DFT results

We ran DFT-r2SCAN on hexagonal Ru6Ge2Si [P-6] (on the lattice of Pd6Ge2Si) and found that its DOS near E_F (about ±0.2 eV) is 1.131 states/eV per atom.
We ran AM05 on hexagonal ZrPtAl [P63/mmc] and found that its DOS near E_F (about ±0.2 eV) is 0.618 states/eV per atom.
We ran DFT (LDA) on CrNi4 [I4/m] and found that its DOS near E_F (about ±0.2 eV) is 1.205 states/eV per atom.
When tetragonal Sc3Pd2Mg [P4/mmm] is calculated with DFT-PBEsol, the DOS near E_F (about ±0.2 eV) is 0.755 states/eV per atom, the Drude ħω_p (rms average over x, y and z) is 4.161 eV, the in-plane Drude plasma frequency is 4.709 eV, the ω_p ∥ c is 2.753 eV, the (ρλ)_avg over directions is 13.01 10⁻¹⁶ Ω m² and the ρλ perpendicular to the c-axis is 10.38 10⁻¹⁶ Ω m².
When orthorhombic Cu2GeSTe2 [Imm2] (+3% uniaxial strain along [001], other dimensions held) is calculated with DFT-PBEsol, the DOS near E_F (about ±0.2 eV) is 0.279 states/eV per atom, the strain energy is 4.663 meV atom⁻¹ and the applied uniaxial stress (σ > 0 for tension) is 2.116 GPa.
When cubic YScCuIn [F-43m] is calculated with MGGAC, the DOS near E_F (about ±0.2 eV) is 0.634 states/eV per atom and the average v_F is 3.115 10⁵ m/s.
We ran DFT (LDA) on rhombohedral ordered Sn0.4Si0.2Ge0.4 [R3m] (at 4 GPa) and found that its DOS near E_F (about ±0.2 eV) is 0.108 states/eV per atom.
We ran r2SCAN+rVV10 on rhombohedral V3Fe5 [R32] (remark: doubtful) and found that its DOS near E_F (about ±0.2 eV) is 0.557 states/eV per atom, its spin polarisation near the Fermi level is -2.58 % and its maximum local spin moment is 2.421 μB.
When VCoSb [F-43m] (at 2.5 GPa) is calculated with DFT-r2SCAN (remark: doubtful), the DOS near E_F (about ±0.2 eV) is 1.004 states/eV per atom, the average v_F is 1.214 10⁵ m/s, the spin polarisation near the Fermi level is 99.06 % and the maximum local spin moment is 1.565 μB.
When tetragonal RuRh [I41/amd] is calculated with HSE12s+SOC, the DOS near E_F (about ±0.2 eV) is 0.920 states/eV per atom and the average v_F is 5.649 10⁵ m/s.
We ran AM05 on rhombohedral Sc2SeP [R-3m] and found that its DOS near E_F (about ±0.2 eV) is 0.383 states/eV per atom and its average v_F is 5.670 10⁵ m/s.
When orthorhombic Ru2PtNi [Pmm2] is calculated with DFT (LDA), the DOS near E_F (about ±0.2 eV) is 1.056 states/eV per atom and the average v_F is 3.602 10⁵ m/s.
We ran DFT (LDA) on hexagonal Hf4InGeN2 [P-6m2] and found that its DOS near E_F (about ±0.2 eV) is 0.362 states/eV per atom.
When tetragonal ordered AlSb0.5As0.5 [P4/mmm] (+2.4% uniaxial strain along [110]) is calculated with DFT-r2SCAN, the DOS near E_F (about ±0.2 eV) is 0.486 states/eV per atom, the average v_F is 6.066 10⁵ m/s and the applied uniaxial stress (σ > 0 for tension) is 2.623 GPa.
We ran mBEEF on cubic Rh2CuSn [Fm-3m] (on the lattice of Rh2CuGe) and found that its DOS near E_F (about ±0.2 eV) is 0.327 states/eV per atom and its average v_F is 6.115 10⁵ m/s.
When Sc2IrGa [Fm-3m] is calculated with v2-sregTM, the DOS near E_F (about ±0.2 eV) is 0.461 states/eV per atom and the average v_F is 4.988 10⁵ m/s.
When tetragonal CrMoIr8 [P4/m] is calculated with BEEF-vdW, the DOS near E_F (about ±0.2 eV) is 0.934 states/eV per atom, the spin polarisation near the Fermi level is 7.62 % and the maximum local spin moment is 1.805 μB.
We ran DFT (LDA) on tetragonal Zr2As [I4/mmm] and found that its DOS near E_F (about ±0.2 eV) is 0.625 states/eV per atom.
We ran rSCAN on cubic RhCo7 [Fm-3m] and found that its DOS near E_F (about ±0.2 eV) is 0.769 states/eV per atom, its spin polarisation near the Fermi level is -63.65 % and its maximum local spin moment is 1.959 μB.
We ran vdW-DF-cx on V2AlC MAX phase [P63/mmc] (-0.5% biaxial strain in the (10-10) plane) and found that its DOS near E_F (about ±0.2 eV) is 0.557 states/eV per atom, its strain energy is 0.802 meV atom⁻¹ and its mean in-plane normal stress in the tension-positive convention is -2.023 GPa.
When Sr2IrCoSi2 [P-4m2] is calculated with r2SCAN+rVV10, the DOS near E_F (about ±0.2 eV) is 0.493 states/eV per atom.
We ran AM05 on tetragonal La2PdCu [P4/mmm] and found that its DOS near E_F (about ±0.2 eV) is 1.024 states/eV per atom and its average v_F is 3.914 10⁵ m/s.
We ran DFT-PBEsol on tetragonal CaAu2In [P4/mmm] and found that its DOS near E_F (about ±0.2 eV) is 0.368 states/eV per atom, its average v_F is 8.873 10⁵ m/s, its G_H is 23.75 GPa, its modulus of elasticity (Hill average) is 64.46 GPa, its second-order elastic constant C11 is 107.5 GPa and its second-order elastic constant C12 is 49.12 GPa.
We ran TASK on cubic ScAuIn [F-43m] and found that its DOS near E_F (about ±0.2 eV) is 0.927 states/eV per atom and its average v_F is 3.314 10⁵ m/s.